DFT results

When tetrakis(dimethylamido)hafnium adsorbed on a full inhibitor layer of butyl(dimethylamino)dimethylsilane (bound by SiMe2(nBu)(NMe2) → SiC8H20N* + ½ H2; 1.3 per nm²), less one molecule per cell, on Cu (111), bare (1.48 nm² cell) is calculated with r2SCAN+rVV10, the shortest distance from the molecule's Hf to the surface's Cu is 3.19 Å, the shortest distance from the molecule's N to the surface's Cu is 2.09 Å, the height of the precursor's Hf above the undisturbed layer's top heavy atom is -1.5 Å and the net Bader charge of the adsorbed molecule is 0.03 e.